Calculated properties

- NbMoSn2S8 in Pmm2, +0.75% biaxial strain in the (010) plane: DFT-LDA (remark: doubtful: it includes the strain energy of another functional's geometry) E<sub>strain</sub> 1.266 meV/atom
- hexagonal LaMn<sub>2</sub>Li<sub>3</sub> in P6/mmm, +2.4% uniaxial strain along [1-100]: PET-OMat-S (machine-learned potential) E<sub>strain</sub> 0.779 meV/atom, axial stress under uniaxial loading (tensile positive) 0.461 GPa
- RuFe3Si4 in R3, +0.5% biaxial strain in the (0001) plane: DFT (PBE) E<sub>strain</sub> 0.736 meV/atom, direction-averaged in-plane stress σ<sub>ip</sub> (positive for tension) 2.145 GPa
- InGa3Te4 in P3m1, +2% uniaxial strain along [1-100]: PET-OMat-S+D3(BJ) (machine-learned potential) E<sub>strain</sub> 2.150 meV/atom, axial stress under uniaxial loading (tensile positive) 1.099 GPa
- rhombohedral Cd<sub>2</sub>PI in R3m, +0.75% biaxial strain in the (0001) plane: DFT (PBEsol) E<sub>strain</sub> 0.934 meV/atom, direction-averaged in-plane stress σ<sub>ip</sub> (positive for tension) 0.721 GPa
- w-BN, -1% uniaxial strain along [0001]: vdW-DF-cx E<sub>strain</sub> 1.975 meV/atom, axial stress under uniaxial loading (tensile positive) -10.62 GPa
- CdCl<sub>2</sub>, 2D sheet, +2% uniaxial strain in its plane, at right angles to a shortest lattice vector: DFT (PBE) E<sub>strain</sub> 1.104 meV/atom, 2D uniaxial stress σ (positive in tension) 0.461 N/m
- hexagonal TaZn<sub>2</sub> in P6<sub>3</sub>/mmc, -1% biaxial strain in the (0001) plane: PET-MAD-S 1.6 (machine-learned potential) E<sub>strain</sub> 2.252 meV/atom, direction-averaged in-plane stress σ<sub>ip</sub> (positive for tension) -2.487 GPa
- stannite-type Cu<sub>2</sub>CdSnSe<sub>4</sub>, +1% biaxial strain in the (001) plane: PET-MAD-S 1.6 (machine-learned potential) E<sub>strain</sub> 0.843 meV/atom, direction-averaged in-plane stress σ<sub>ip</sub> (positive for tension) 0.555 GPa
- rhombohedral Th<sub>2</sub>Sn<sub>3</sub>Bi<sub>3</sub> in R-3m, -1.5% uniaxial strain along [0001]: DFT (PBEsol) E<sub>strain</sub> 1.753 meV/atom, axial stress under uniaxial loading (tensile positive) -1.451 GPa
- monoclinic Ti<sub>8</sub>Al<sub>4</sub>CN<sub>3</sub> in P2/m, +3% biaxial strain in the (001) plane, other dimensions held: PET-OMAD-S (machine-learned potential) E<sub>strain</sub> 23.73 meV/atom, direction-averaged in-plane stress σ<sub>ip</sub> (positive for tension) 9.237 GPa
- Cs2TaNbO6 in Pmm2, -3.6% biaxial strain in the (001) plane, other dimensions held: DFT (PBE) E<sub>strain</sub> 38.16 meV/atom, direction-averaged in-plane stress σ<sub>ip</sub> (positive for tension) -9.328 GPa
- rhombohedral ordered In<sub>0.5</sub>Ga<sub>0.5</sub>As in R-3m, +1.6% biaxial strain in the (0001) plane, other dimensions held: PET-OMat-S (machine-learned potential) E<sub>strain</sub> 4.445 meV/atom, direction-averaged in-plane stress σ<sub>ip</sub> (positive for tension) 1.987 GPa
- hexagonal ordered W<sub>0.75</sub>Mo<sub>0.25</sub>S<sub>2</sub> in P-6m2, -3% biaxial strain in the (0001) plane: GFN1-xTB (tight binding) E<sub>strain</sub> 23.13 meV/atom, direction-averaged in-plane stress σ<sub>ip</sub> (positive for tension) -7.607 GPa
- rhombohedral Ti<sub>4</sub>VCN<sub>4</sub> in R3m, +1.5% biaxial strain in the (0001) plane: SevenNet-l3i5 (machine-learned potential) E<sub>strain</sub> 5.659 meV/atom, direction-averaged in-plane stress σ<sub>ip</sub> (positive for tension) 6.289 GPa
- hexagonal close-packed Pd, +6.75% shear strain between [1-100] and [0001]: MEAM (force field) E<sub>strain</sub> 8.396 meV/atom, stress in shear 2.728 GPa
- LiGaAsCl in I212121, +1% biaxial strain in the (010) plane: PET-MAD-S 1.6+D3(BJ) (machine-learned potential) E<sub>strain</sub> 0.685 meV/atom, direction-averaged in-plane stress σ<sub>ip</sub> (positive for tension) 0.479 GPa
- monoclinic ZnSiO<sub>3</sub> in Cm, +1% uniaxial strain along [001]: rigid-ion Morse (force field) E<sub>strain</sub> 0.386 meV/atom, axial stress under uniaxial loading (tensile positive) 1.241 GPa
- rhombohedral CsTlPb<sub>2</sub>F<sub>6</sub> in R3, -0.5% biaxial strain in the (0001) plane: DFT (PBE) E<sub>strain</sub> 0.233 meV/atom, direction-averaged in-plane stress σ<sub>ip</sub> (positive for tension) -0.225 GPa
- C in R-3m, -1.6% biaxial strain in the (0001) plane: rev-vdW-DF2 E<sub>strain</sub> 18.37 meV/atom, direction-averaged in-plane stress σ<sub>ip</sub> (positive for tension) -21.00 GPa
- orthorhombic AuCuSn<sub>2</sub> in Imm2, -1.5% uniaxial strain along [010]: MACE-MPA-0 (machine-learned potential) E<sub>strain</sub> 1.521 meV/atom, axial stress under uniaxial loading (tensile positive) -1.537 GPa
- tetragonal HfZrSi<sub>2</sub>O<sub>8</sub> in I-4m2, -4.5% biaxial strain in the (110) plane, other dimensions held: PET-OMat-S (machine-learned potential) E<sub>strain</sub> 78.47 meV/atom, direction-averaged in-plane stress σ<sub>ip</sub> (positive for tension) -27.67 GPa
- tetragonal Y<sub>2</sub>Sc<sub>5</sub>GaN<sub>8</sub> in P4/mmm, -1% biaxial strain in the (001) plane: DFT (PBEsol) E<sub>strain</sub> 2.986 meV/atom, direction-averaged in-plane stress σ<sub>ip</sub> (positive for tension) -4.182 GPa
- tetragonal Pd<sub>3</sub>Ni<sub>4</sub>Ge<sub>4</sub>Si in I4mm, +2% biaxial strain in the (001) plane: PET-OMat-S (machine-learned potential) E<sub>strain</sub> 6.098 meV/atom, direction-averaged in-plane stress σ<sub>ip</sub> (positive for tension) 3.356 GPa